[HSE] Ag1 Cu1 Si2 Y1 in I-4m2 (remark: without LO-TO splitting): highest zone-center phonon frequency = 478 cm⁻¹
[HSE] As2 Ga5 In1 P4 in P3m1: volume = 22.1 Å³ per atom
[HSE] Ca2ScTaO6 in R-3: calculated band gap = 5.35 eV
[PET-OMAD-S (machine-learned potential)] Ag2 Pd1 Y3 in P-3m1, in the Y3PdZn2 lattice: lowest optical phonon at the zone centre (negative if imaginary) = 63.72 cm⁻¹